First-principles data

Q: What does PBEsol give for NbTi3O8 (P2/m) (+0.5% biaxial strain in the (010) plane)?
A: The longest Ti–neighbour distance in the first coordination sphere is 2.018 Å and the ε⊥ (normal to the (010) plane) is -0.353 %.

Q: What does PBEsol give for tetragonal barium metatitanate (remark: doubtful)?
A: The longest Ti–neighbour distance in the first coordination sphere is 2.186 Å.